Calculated properties

We ran r²SCAN+rVV10 on the reaction Ru(dmbd)(CO)2* + H2 → Ru(dmbd)(CO)2(H2) (which leaves the surface) on amorphous Si3N4 with 4.3 NH2 and 4.3 NH per nm², carrying the product of Ru(dmbd)(CO)3 → Ru(dmbd)(CO)2* + CO (A = 1.16 nm² per cell) (remark: not checked against measurements; its edge-sharing tetrahedra may be unusually reactive; one patch of a glass that a learned potential made; the slab has a lower form) and found that its activation barrier from the adsorbed state is 1.05 eV, its transition-state energy referenced to the reactants at infinite separation is 0.97 eV, its ΔE, separated reactants → adsorbed products is 0.34 eV, its reaction energy to the fully separated products, referenced to the separated reactants is 1.00 eV and its product desorption energy is 0.66 eV.
We ran DD-PBE0 on HSE06 geometries on a missing O atom neighboring a missing O atom in hafnium oxide (HfO2) (space group Pca21) (charge +1, spin 1/2, on the O site with 3 Hf at a mean 2.10 Å and the O site with 4 Hf at a mean 2.18 Å, about C1 symmetry, nucleus: Hf with 5 O at 2.03 to 2.22 Å, 3.85 Å from the atom with the most spin) (remark: hardly checked against measurements for such a metal; the electron may be partly the host's own; the orbital term is left out, and may be large; the isotropic part lacks core polarization) and found that its isotropic hyperfine coupling constant of ¹⁷⁷Hf is 29.0 MHz and its ¹⁷⁷Hf dipolar HFC A_dip (A∥ = A_iso + 2A_dip) is 7.79 MHz.
We ran r²SCAN-D4//ωB97X-D3(BJ) on the gas-phase dissociative electron attachment e⁻ + GeMe3(NCO) → GeMe2(NCO) + CH3⁻ (remark: not checked against measurements) and found that its thermochemical threshold at 0 K is 3.26 eV.
We ran RPBE//rev-vdW-DF2 on the reaction MoO2I2* → MoOI2* + O* on Si-terminated hexagonal MoSi2(10-11) (remark: it probably has a faster way to split) and found that its ETS − EIS, with the adsorbed reactant as initial state is 0.59 eV and its transition-state level on the energy profile, with the gas-phase reactant as zero is -1.10 eV.